DFT results

Calculations on Y3RhZn2 (P4/mmm) with WC yield an atomic volume of 21.0 Å3/atom.

Calculations on NaF2 (C2/m) with GGA-PBEsol yield an avg. NN distance at the Na site (5 neighbors) of 2.340 Å.

Calculations on Cu₃Ir₄Pb₂ (P3̄m1) with MS-PBEl yield an atomic volume of 15.3 Å3/atom.

With GGA-PBEsol, we obtain for Mg₃Pt₂ZnSi₂ (P3m1) a density of states within about 0.2 eV of the Fermi energy of 0.283 states/eV per atom, a Hill-averaged shear modulus G_H of 58.95 GPa, a Hill Young's modulus E_H of 150.9 GPa, an elastic stiffness constant C11 of 233.6 GPa, an elastic stiffness constant C12 of 116.8 GPa and an elastic stiffness constant C13 of 42.80 GPa.

With r²SCAN, we obtain for MgZr₃N (Pmmm) an atomic volume of 19.1 Å3/atom.

With GGA-PBEsol, we obtain for NiPdZn₂As₂ (P4̄m2) (remark: without LO-TO splitting) a maximum zone-center phonon frequency (no LO-TO splitting) of 239 1/cm.

With HSE, we obtain for Pt₄Ag (R3̄m) a formation enthalpy of -0.02 eV atom⁻¹.

With Stillinger-Weber (force field), we obtain for Hg₂Zn₄S₃Se₃ (P3m1) (ε_[0001] = +2%, uniaxial) an atomic volume of 23.2 Å3/atom.

Calculations on Sr₂SSe (P4/mmm) (-2.25% biaxial strain parallel to (110)) with r²SCAN yield a lattice strain Δd/d_0 of the (110) planes of 0.701 %.

With GGA-PBEsol, we obtain for cubic BAs (ε_[001] = +1%, uniaxial) a strain-induced change in total energy of 1.022 meV atom⁻¹ and a longitudinal stress in uniaxial tension (+) or compression (−) of 2.475 GPa.

With HSE, we obtain for MgZn₄Se₃Te₂ (R3m) (-1% biaxial strain parallel to (0001)) an atomic volume of 25.9 Å3/atom.

Calculations on LaRuGeN (P4/nmm) with PET-OMat-S (machine-learned potential) yield a formation enthalpy of -0.80 eV atom⁻¹.